First-principles data

formula	symmetry	system	theory	remark	result
TaNbVO6	Cm	-	r2SCAN	doubtful	hole mass (harmonic mean over directions) 5.407 m_e
ordered AgAl0.25Ga0.75Te2	P1	-	PBEsol	-	hole mass (harmonic mean over directions) 0.627 m_e; energy of mixing from AgGaTe2 and AgAlTe2 in the P21/c structure 0.620 meV/atom
ScOCl (scandium oxide chloride)	Pmmn	sheet, thickness of 3 layers	r2SCAN+rVV10	doubtful	hole mass (harmonic mean over directions) 0.776 m_e
Hf1 S3 Se3 Zr2	R3	sheet, thickness 1 layer	rVV10	-	hole mass (harmonic mean over directions) 0.213 m_e
F3 In1 Li1	P-1	-	EV93	-	hole mass (harmonic mean over directions) 1.551 m_e
ordered Ga0.8Al0.2P0.2Sb0.8	Imm2	-	r2SCAN+SOC	doubtful: the gap is so narrow that the bands may be inverted	hole mass (harmonic mean over directions) 0.070 m_e
As1 Ba1 P2	P-1	-	mBEEF	-	hole mass (harmonic mean over directions) 0.886 m_e; energy of mixing from BaP3 and BaAs3 in the C2/m structure 15.72 meV/atom
Ca2Pb3As3O12Br	P63/m	-	HSE06	-	hole mass (harmonic mean over directions) 1.890 m_e; highest zone-centre vibration of the computed cell 902.9 cm⁻¹